First-principles data

r2SCAN+rVV10 with HSE06 band edges gives Ta2Se(001) (P4/nmm) deposited on CaWO4(001) (I4_1/a) (remark: this method failed a lab check: a barrier's change between two metals on one substrate) a Schottky barrier to the conduction band of 0.79 eV and a Schottky barrier to the valence band of 4.79 eV.